Within PBEsol, a 2D sheet of In$_2$PBr (remark: doubtful: the k-points may have missed a band edge, or a crossing of bands) is found to have a valence band maximum below the vacuum level of 5.51 eV.

A 2D sheet of MoWTe$_4$ (+1% biaxial strain in its plane) was studied in HSE06@PBE, where its valence band maximum below the vacuum level equals 4.90 eV.

A 2D sheet of WSSe (-2% biaxial strain in its plane) was studied in r2SCAN (remark: doubtful), where its valence band maximum below the vacuum level equals 5.91 eV.

A 2D sheet of PbO (+0.5% biaxial strain in its plane) was studied in LDA, where its valence band maximum below the vacuum level equals 4.98 eV.